First-principles data

According to PBE, orthorhombic NiGe in Pnma has an electronic density of states near the Fermi level (within about 0.4 eV) of 0.311 states/eV per atom.
At the HSE06@PBE level, the (110) surface of vacancy-ordered double perovskite Cs2SnCl6 in Fm-3m (14.6 Å film) shows an ionization potential of 8.20 eV.
At the MACE-MPA-0 (machine-learned potential) level, a substitutional Sc impurity at the Hf site (Sc_Hf) in rock-salt HfC in No. 225 (substituted fraction x = 1/16) shows a ΔE_sub of 1.14 eV.
At the PBE level, HfSnS4 in Imma shows an effective mass of electrons of 0.19 m_e.
At the PBEsol level, a substitutional Br impurity at the Se site (Br_Se) (site 1 of 5) in monoclinic ordered CdSe0.625Te0.375 in No. 8 (substituted fraction x = 1/10) shows an a of 29.91 Å, a lattice parameter b of 4.448 Å, a length of lattice vector c of 7.696 Å, a mean dopant–neighbour distance over the 4 closest atoms of 2.891 Å and a volume change per atom of 1.937 %.
According to SevenNet-l3i5 (machine-learned potential), trigonal ordered AlAs0.125P0.875 in No. 156 has a bulk modulus K of 83 GPa.
According to PBE, a neutral Zr interstitial in HfZr4C2N3 in Cm (30-atom cell) has an electronic density of states near the Fermi level (within about 0.4 eV) of 0.281 states/eV per atom.
At the r²SCAN+D4 level, Se substituting for I (site 1 of 2) in 4H-CdI2 in P63mc (1 in 16) (remark: doubtful: it includes the strain energy of another functional's geometry) shows a ΔE_sub of 2.00 eV.
At the PBEsol level, monoclinic In2CuLiF8 in No. 12 shows an energy relative to the composition-weighted average of CuInF4 and LiInF4 in their C2/m forms of 9.445 meV per atom.
At the PBE level, triclinic Al4GaAsSb4 in No. 1 (remark: doubtful: it relaxed to a cell whose proportions differ from the given one's by over 8%) shows a cell volume per atom of 28.7 A^3/atom.
According to r²SCAN+D3(BJ)-ATM, trigonal SnHf3S8 in No. 164 has a calculated bandgap energy of 0.15 eV.
At the PBE level, a substitutional Ta impurity at the Os site (Ta_Os) in erlichmanite (OsS2) (25% Ta-doped) (remark: doubtful) shows a net spin magnetization integrated over the cell of 0.105 μ_B and a maximum spin magnetic moment on a single atom of 0.030 μ_B.
According to HSEsol, the (100) face of tetragonal AlIn2As3 in No. 119 (slab thickness = 10.5 Å) has an EA of 4.06 eV.
In the lab, InN (wurtzite, P63mc) shows a bulk modulus of 139 GPa (from measured elastic constants). According to r2SCAN, cubic InN in No. 216 has a bulk modulus K of 140 GPa.
At the PBEsol level, the (010) face of orthorhombic WNb in No. 67 (slab thickness = 4.6 Å) (remark: doubtful: it includes the strain energy of another functional's geometry) shows a surface energy σ of 3.09 J m-2.
According to WC, monoclinic ordered Ga0.5Al0.5Sb in No. 8 has an electronic density of states near the Fermi level (within about 0.2 eV) of 0.392 states/eV per atom.
At the r²SCAN+rVV10 level, a sheet of SnPtSe4 in C2/m (2 layers) shows an effective mass of electrons of 0.43 m_e.
At the PBE level, the (11-20) face of rhombohedral AlInPSb in No. 160 (slab thickness = 6.4 Å) shows an EA of 4.63 eV.
At the r2SCAN level, a substitutional Sb impurity at the As site (Sb_As) in tetragonal Pd2BaAs2 in No. 123 (25% Sb-doped) shows an electronic density of states near the Fermi level (within about 0.4 eV) of 0.487 states/eV per atom.
According to LDA, the (001) face of cubic YP in No. 225 (slab thickness = 14.0 Å) has an electronic density of states near the Fermi level (within about 0.2 eV) of 0.112 states/eV per atom.
According to r2SCAN, MgCdSn2O6 in R3 (remark: doubtful: it includes the strain energy of another functional's geometry) has an E_f of -2.00 eV atom⁻¹.
At the PBE level, cubic ZrOS in No. 198 shows a calculated bandgap energy of 2.47 eV.
At the PET-OMat-S+D3(BJ) (machine-learned potential) level, a substitutional As impurity at the S site (As_S) in trigonal Ga2In2SSe3 in No. 156 (substituted fraction x = 1/4) shows a ΔE_sub of 1.22 eV.
According to SCAN, Co substituting for Cu in fluorite-type Al2Cu in Fm-3m (25% Co) has an electronic density of states near the Fermi level (within about 0.4 eV) of 0.357 states/eV per atom.